DFT results

Formula & System & Functional & Shortest distance from the molecule's H to the surface's Mo [Å] & h(Mo) of the precursor above the uppermost heavy atom of the unperturbed layer [Å] & net QTAIM (Bader) charge of the adsorbed species [e] \\
\hline
clean molybdenum (110) surface & bis(tert-butylimido)bis(dimethylamido)molybdenum adsorbed on a full inhibitor layer of acetylacetone (enol) (bound by Hacac → C5H7O2* + ½ H2; 3.3 per nm²), less one molecule per cell,, 1.54 nm² of surface per supercell & r2SCAN+rVV10 & 2.93 & 3.1 & -0.02 \\